We ran r²SCAN+rVV10 on the reaction GaCH3(g) + NH2* → NH(GaH(CH3))* (insertion in a surface bond) at a surface Ga atom on otherwise H-covered GaN(0001) (H on three top atoms in four, a neighbouring Ga bears H, 1.05 nm² cell) (remark: the surface rearranged as it relaxed) and found that its d(Ga-N) of the new bond, product is 1.82 Å and its d(Ga-H) of the new bond, product is 1.85 Å.

When the reaction GaCH3(g) + NH2* → NH(GaH(CH3))* (insertion in a surface bond) at a surface Al atom on AlN(0001) with H background coverage around the reaction site (0.75 ML H coverage, H on an adjacent Al, 1.00 nm² surface cell) is calculated with r²SCAN+rVV10 (remark: the surface rearranged as it relaxed), the d(Ga-N) of the new bond, product is 1.83 Å and the d(Ga-H) of the new bond, product is 1.79 Å.